K3(NO2)2I (space group C2/m), element: O
functional: BSE on r2SCAN
depth of the O K edge's first peak under the conduction band by the Bethe-Salpeter equation: 6.3 eV
linear dichroism of the O K edge: 8.859 Mb

SO2Cl2 (space group Fdd2), element: O
functional: BSE on r2SCAN
depth of the O K edge's first peak under the conduction band by the Bethe-Salpeter equation: 3.7 eV
linear dichroism of the O K edge: 4.173 Mb